{"formula": "HfV₂Al₄", "sg": "No. 139", "xc": "r2SCAN meta-GGA", "zz component of the Hf electric-field-gradient tensor in its principal axis system [×10²¹ V/m²]": 7.20, "Hf quadrupolar asymmetry parameter η_Q": 0.00, "absolute value of eQV_zz/h at the hafnium nucleus [MHz]": 587, "highest Hf NQR frequency [MHz]": 126, "zz component of the V electric-field-gradient tensor in its principal axis system [×10²¹ V/m²]": -5.78, "V quadrupolar asymmetry parameter η_Q": 0.00}
{"formula": "C4H5N", "sg": "Pnma", "xc": "r2SCAN+rVV10", "calculated E_g [eV]": 4.4}
{"formula": "Rb₂KSnF₈", "sg": "No. 10", "xc": "r2SCAN meta-GGA", "calculated smallest direct gap [eV]": 2.26, "calculated fundamental gap including spin–orbit effects [eV]": 2.21}
{"formula": "C₁₂N₂Br₂F₈", "sg": "No. 14", "xc": "r2SCAN+rVV10", "C 2p PDOS per atom integrated over occupied states": 2.3, "occupied C 2p band centre relative to the VBM [eV]": -5.95, "N 2p PDOS per atom integrated over occupied states": 3.2, "occupied N 2p band centre relative to the VBM [eV]": -4.19, "Br 4p PDOS per atom integrated over occupied states": 4.9, "occupied Br 4p band centre relative to the VBM [eV]": -2.75}
{"formula": "telluronevskite (Bi3TeSe2)", "sg": "P-3m1", "xc": "r2SCAN+rVV10", "G-modulus [GPa]": 18.7, "Young's modulus (Y) [GPa]": 47.4, "Poisson ratio": 0.27, "density ρ [g/cc]": 7.98, "bulk modulus under hydrostatic loading [GPa]": 31.8, "universal elastic anisotropy (A_U)": 1.8}
{"formula": "K₈OI₃Cl₃", "sg": "No. 166", "xc": "r2SCAN+rVV10", "energy above hull (E_hull) [meV/atom]": 47, "cohesive energy E_c [eV atom⁻¹]": 3.04, "density ρ [g/cc]": 2.43, "formation energy per atom including spin-orbit coupling [eV atom⁻¹]": -1.801}
{"formula": "Pd2P2O7", "sg": "C2/m", "xc": "r2SCAN+SOC", "valence-band spin splitting [meV]": 0.00, "spin-splitting parameter α of the valence band [eV Å]": 0.00, "spin-orbit-induced spin splitting in the conduction band [meV]": 0.00, "CB spin-splitting coefficient α [eV Å]": 0.00}
{"formula": "MnRu₅Ga₆", "sg": "No. 71", "xc": "r2SCAN meta-GGA", "Mn 3d PDOS per atom integrated over occupied states": 5.6, "normalized first moment of the occupied Mn 3d projected density of states about E_F [eV]": -2.98, "Ru 4d PDOS per atom integrated over occupied states": 7.5, "normalized first moment of the occupied Ru 4d projected density of states about E_F [eV]": -2.20, "Ga 4s PDOS per atom integrated over occupied states": 1.0, "normalized first moment of the occupied Ga 4s projected density of states about E_F [eV]": -7.60}